Calculated properties

## CuAlSe2 in P42/m, (101) surface, 16.7 Å film
r2SCAN+D3(BJ) results
ionization energy: 5.86 eV

## orthorhombic ordered In0.6Al0.4Sb in Imm2, #44, (100)-oriented surface, thickness t = 9.0 Å
PBEsol results
ionization energy: 4.72 eV

## CuGeO3, two-dimensional structure
r2SCAN+rVV10 results
ionization energy: 6.92 eV

## tetragonal Al3AsSb2 in I-4m2, #119, (100)-oriented surface, thickness t = 4.3 Å
TASK results
ionization energy: 5.40 eV

## In2MnNiO6 in P21/c, (010) surface, 8.0 Å film
HSEsol results
ionization energy: 7.28 eV

## tetragonal Rb4HfTe4 in I-42m, #121, (110)-oriented surface, thickness t = 20.9 Å
PBEsol results
ionization energy: 4.23 eV

## CdMn2Br6, S(Br) defect in a sheet, 1 out of 24
r2SCAN results
ionization energy: 6.22 eV

## AsO2, P substituting for O (site 1 of 3) in a sheet, 1 in 16
optPBE-vdW results
remark: doubtful
ionization energy: 7.54 eV

## orthorhombic CsNa2H3 in Immm, #71, (100)-oriented surface, thickness t = 8.2 Å
BLYP+SOC results
ionization energy: 3.82 eV

## orthorhombic Ag2GeS3 in Imm2, #44, (010)-oriented surface, thickness t = 11.6 Å
BEEF-vdW results
ionization energy: 5.48 eV

## trigonal KNaTeBr6 in P312, #149, (11-20)-oriented surface, thickness t = 14.7 Å
EV93 results
ionization energy: 5.75 eV

## rhombohedral GeI2 in R-3m, #166, two-dimensional structure, 3 ML
r2SCAN results
ionization energy: 5.93 eV

## monoclinic Ag2HgSiS3Se in Cm, #8, (010)-oriented surface, thickness t = 3.9 Å
WC results
ionization energy: 5.27 eV

## Al2BP3 in Imm2, (100) surface, 3.6 Å film
HSE06 results
ionization energy: 6.31 eV

## rhombohedral LiSn3BiTe5 in R3m, #160, (11-20)-oriented surface, thickness t = 4.4 Å
HSEsol results
ionization energy: 5.10 eV

## monoclinic PbAl2TiO6 in C2/c, #15, (001)-oriented surface, thickness t = 8.3 Å
r2SCAN+rVV10 results
ionization energy: 6.08 eV

## orthorhombic ordered In0.8Ga0.2As0.4Sb0.6 in Imm2, #44, (010)-oriented surface, thickness t = 8.9 Å
PBEsol results
ionization energy: 4.56 eV

## hexagonal BaCdOS in P63mc, #186, (11-20)-oriented surface, thickness t = 8.3 Å
r2SCAN results
ionization energy: 4.71 eV

## rhombohedral ordered In0.25Al0.75P0.75Sb0.25 in R3m, #160, (11-20)-oriented surface, thickness t = 4.1 Å
optPBE-vdW results
ionization energy: 5.77 eV

## RbAgC2 in P4/mmm, (110) surface, 15.8 Å film
r2SCAN+rVV10 results
ionization energy: 5.08 eV

## ordered Cs0.8K0.2H, (11-20)-oriented film, ~9 Å thick, indexed on the ordered crystal's axes, outermost Cs replaced by Rb
HSEsol results
ionization energy: 3.86 eV

## In2Ga3As3Sb2 in Imm2, (100) surface, 8.5 Å film
PBEsol results
ionization energy: 4.71 eV

## monoclinic Rb2ZrCl4Br2 in C2/m, #12, (010)-oriented surface, thickness t = 3.6 Å
LDA results
ionization energy: 6.93 eV

## triclinic Bi3Sb3S4Te5 in P1, #1, two-dimensional structure, 2 ML
BEEF-vdW results
remark: doubtful
ionization energy: 4.88 eV

## hexagonal ScSH in P-6m2, #187, (11-20)-oriented surface, thickness t = 3.5 Å
r2SCAN+D3(BJ)-ATM results
ionization energy: 6.37 eV

## cubic Ba2OsH6 in Fm-3m, #225, (111)-oriented surface, thickness t = 18.4 Å
PBEsol results
ionization energy: 2.71 eV

## CsBr, (10-10)-oriented film, ca. 13 Å thick, outermost cesium exchanged for thallium
LDA results
ionization energy: 5.87 eV

## monoclinic Hf4SnSe9Te in Cm, #8, two-dimensional structure, 2 ML
optPBE-vdW results
ionization energy: 5.54 eV

## rhombohedral InAl2BAs4 in R3m, #160, (11-20)-oriented surface, thickness t = 7.9 Å
HSE12 results
ionization energy: 5.48 eV

## PbSnTe2, (11-20)-oriented film, roughly 9 Å in thickness, a {110} face of the cubic parent, outermost tellurium substituted with selenium
N12 results
ionization energy: 4.27 eV

## monoclinic CsSnSb in C2/m, #12, (010)-oriented surface, thickness t = 8.9 Å
HSE06 results
ionization energy: 3.73 eV

## monoclinic ordered In0.25Ga0.75P0.5As0.5 in Cm, #8, (010)-oriented surface, thickness t = 4.0 Å
HSE06@PBE results
ionization energy: 5.78 eV